Calculated properties

## monoclinic zirconium(IV) oxide in P2_1/c, N-Y pair (N_{O}–Y_{Zr}), charge +3, spin 1/2, on the O site with 3 Zr at a mean 2.09 Å, about C1 symmetry, nucleus: O with 1 N at 1.36 Å and 3 Zr at 2.26 to 2.41 Å, 1.36 Å from the atom with the most spin
PBEsol on HSE06 geometries results
a_iso(¹⁷O): -5.90 MHz
¹⁷O anisotropic hfi parameter (A∥ − a)/2: -22.1 MHz
eQV_zz/h at the ¹⁷O nucleus: -11.3 MHz
N↑ − N↓ in the atom's Voronoi cell: 0.125 electrons

## alpha-aluminum(III) oxide in R-3c, La-H pair (La_{Al}–H_{i}), charge 0, spin 1/2, about C1 symmetry, nucleus: O with 3 Al at 1.82 to 1.94 Å, 1 H at 1.97 Å and 1 La at 2.15 Å, 1.97 Å from the atom with the most spin
PBEsol on HSE06 geometries results
remark: this charge is never the stable one
a_iso(¹⁷O): -48.5 MHz
¹⁷O anisotropic hfi parameter (A∥ − a)/2: -8.61 MHz
eQV_zz/h at the ¹⁷O nucleus: 3.63 MHz
N↑ − N↓ in the atom's Voronoi cell: 0.052 electrons

## hafnium zirconate (HfZrO4) in Pc, Cr atom occupying a Hf lattice site, polar orthorhombic phase, Hf and Zr in alternate (001) planes, charge 0, spin 1, about C1 symmetry, nucleus: O with 1 Cr at 2.12 Å, 2 Zr at 2.14 to 2.34 Å and 1 Hf at 2.25 Å, 2.12 Å from the atom with the most spin
PBEsol on HSE06 geometries results
a_iso(¹⁷O): 2.09 MHz
¹⁷O anisotropic hfi parameter (A∥ − a)/2: 1.51 MHz
eQV_zz/h at the ¹⁷O nucleus: -1.71 MHz
N↑ − N↓ in the atom's Voronoi cell: 0.012 electrons

## monoclinic HfO2 in P21/c, Sn on Hf's site next to interstitial Li, charge 0, spin 1/2, about C1 symmetry, nucleus: O with 2 Hf at 2.03 to 2.13 Å, 1 Sn at 2.14 Å and 1 Li at 2.22 Å, 2.14 Å from the atom with the most spin
r²SCAN on HSE06 geometries results
remark: this charge is never the stable one; in a test radical the isotropic part was over 25% off the all-electron value
a_iso(¹⁷O): -68.9 MHz
¹⁷O anisotropic hfi parameter (A∥ − a)/2: -10.2 MHz

## bixbyite yttrium sesquioxide, Sc atom occupying an Y lattice site, charge +1, spin 1/2, on the Y site with 6 O at a mean 2.28 Å, about C1 symmetry, nucleus: O with 4 Y at 2.23 to 2.34 Å, 3.06 Å from the atom with the most spin
HSE06 results
a_iso(¹⁷O): -2.02 MHz
¹⁷O anisotropic hfi parameter (A∥ − a)/2: -3.58 MHz
eQV_zz/h at the ¹⁷O nucleus: 0.76 MHz
EFG asymmetry parameter η: 0.32
N↑ − N↓ in the atom's Voronoi cell: 0.019 electrons
local p-channel spin population (PAW-sphere projection): 0.018 electrons

## β-gallium sesquioxide in C2/m, Li-S pair (Li_{Ga}–S_{O}), charge +1, spin 1/2, on the Ga site with 4 O at a mean 1.84 Å and the O site with 3 Ga at a mean 1.91 Å, about C1 symmetry, nucleus: O with 3 Ga at 1.84 to 1.90 Å, 3.22 Å from the atom with the most spin
r²SCAN on HSE06 geometries results
remark: this charge is never the stable one; in a test radical the isotropic part was over 25% off the all-electron value
a_iso(¹⁷O): -10.1 MHz
¹⁷O anisotropic hfi parameter (A∥ − a)/2: -3.68 MHz

## rutile titanium(IV) oxide, Os atom occupying a Ti lattice site, charge 0, spin 1, about D2h symmetry, nucleus: O with 2 Ti at 1.90 to 1.97 Å and 1 Os at 2.01 Å, 2.01 Å from the atom with the most spin, mean of 4 alike
PBEsol on HSE06 geometries results
a_iso(¹⁷O): -0.64 MHz
¹⁷O anisotropic hfi parameter (A∥ − a)/2: -4.34 MHz
eQV_zz/h at the ¹⁷O nucleus: -3.63 MHz
N↑ − N↓ in the atom's Voronoi cell: 0.063 electrons

## zircon-type hafnium(IV) silicate, La-vacancy pair (La_{Hf}–V_{O}), charge +2, spin 1/2, about C1 symmetry, nucleus: O with 1 Si at 1.60 Å, 1 Hf at 2.13 Å and 1 La at 2.43 Å, 2.41 Å from the atom with the most spin
r²SCAN on HSE06 geometries results
remark: the defect's images may have set the spin's place; in a test radical the isotropic part was over 25% off the all-electron value
a_iso(¹⁷O): -10.9 MHz
¹⁷O anisotropic hfi parameter (A∥ − a)/2: -18.8 MHz

## hexagonal La2O3 in P-3m1, Co on La's site, charge 0, spin 2, about Cs symmetry, nucleus: O with 1 Co at 1.95 Å and 3 La at 2.48 to 2.53 Å, 1.95 Å from the atom with the most spin
DD-PBE0 on HSE06 geometries results
a_iso(¹⁷O): -10.9 MHz
¹⁷O anisotropic hfi parameter (A∥ − a)/2: 3.17 MHz
eQV_zz/h at the ¹⁷O nucleus: -2.74 MHz
N↑ − N↓ in the atom's Voronoi cell: 0.146 electrons

## α-quartz GeO2 in P3121, Al on Ge's site, charge 0, spin 1/2, about C1 symmetry, nucleus: O with 1 Al at 1.72 Å and 1 Ge at 1.72 Å, 2.68 Å from the atom with the most spin
DD-PBE0 on HSE06 geometries results
remark: HSE06, which gave the structure, may spread the hole too far
a_iso(¹⁷O): -14.7 MHz
¹⁷O anisotropic hfi parameter (A∥ − a)/2: -13.4 MHz
eQV_zz/h at the ¹⁷O nucleus: -5.90 MHz
N↑ − N↓ in the atom's Voronoi cell: 0.075 electrons

## disilicon dinitride oxide (Si2N2O) in Cmc2_1, Al-B pair (Al_{Si}–B_{Si}), charge 0, spin 1, about C1 symmetry, nucleus: O with 1 B at 1.44 Å and 1 Si at 1.63 Å, 2.42 Å from the atom with the most spin
DD-PBE0 on HSE06 geometries results
a_iso(¹⁷O): -17.5 MHz
¹⁷O anisotropic hfi parameter (A∥ − a)/2: 3.03 MHz
eQV_zz/h at the ¹⁷O nucleus: -6.90 MHz
N↑ − N↓ in the atom's Voronoi cell: 0.066 electrons

## α-quartz SiO2 in P3221, S on O's site next to interstitial O, charge -1, spin 1/2, about C1 symmetry, nucleus: O with 2 Si at 1.60 to 1.64 Å, 3.03 Å from the atom with the most spin
HSE06 results
remark: this charge is never the stable one
a_iso(¹⁷O): -2.12 MHz
¹⁷O anisotropic hfi parameter (A∥ − a)/2: -1.51 MHz
eQV_zz/h at the ¹⁷O nucleus: -5.77 MHz
EFG asymmetry parameter η: 0.23
N↑ − N↓ in the atom's Voronoi cell: 0.010 electrons
local p-channel spin population (PAW-sphere projection): 0.006 electrons

## zinc monoxide (ZnO), Cu-N pair (Cu_{Zn}–N_{O}), charge +3, spin 1/2, about Cs symmetry, nucleus: O with 4 Zn at 1.89 to 1.99 Å, 4.05 Å from the atom with the most spin
r²SCAN on HSE06 geometries results
remark: may be spin-contaminated; in a test radical the isotropic part was over 25% off the all-electron value
a_iso(¹⁷O): -0.94 MHz
¹⁷O anisotropic hfi parameter (A∥ − a)/2: -0.47 MHz

## magnesium monoxide (MgO), Os atom occupying a Mg lattice site, charge +3, spin 3/2, about Oh symmetry, nucleus: O with 6 Mg at 2.08 to 2.14 Å, 3.6 Å from the atom with the most spin, mean of 8 alike
r²SCAN on HSE06 geometries results
remark: in a test radical the isotropic part was over 25% off the all-electron value
a_iso(¹⁷O): -0.53 MHz
¹⁷O anisotropic hfi parameter (A∥ − a)/2: -0.25 MHz

## rutile tin(IV) oxide in P4_2/mnm, N-N pair (N_{O}–N_{O}), charge -1, spin 1/2, about Cs symmetry, nucleus: O with 3 Sn at 2.06 to 2.07 Å, 2.95 Å from the atom with the most spin, mean of 2 alike
PBEsol on HSE06 geometries results
a_iso(¹⁷O): -1.21 MHz
¹⁷O anisotropic hfi parameter (A∥ − a)/2: -2.70 MHz
eQV_zz/h at the ¹⁷O nucleus: 6.37 MHz
N↑ − N↓ in the atom's Voronoi cell: 0.015 electrons

## carbon (C) in Fd-3m, Al-O pair (Al_{C}–O_{C}), charge -2, spin 1/2, about C1 symmetry, nucleus: O with 1 C at 1.29 Å and 1 Al at 1.64 Å, part of the defect, 1.88 Å from the atom with the most spin
r²SCAN on HSE06 geometries results
remark: in a test radical the isotropic part was over 25% off the all-electron value
a_iso(¹⁷O): -218 MHz
¹⁷O anisotropic hfi parameter (A∥ − a)/2: -14.1 MHz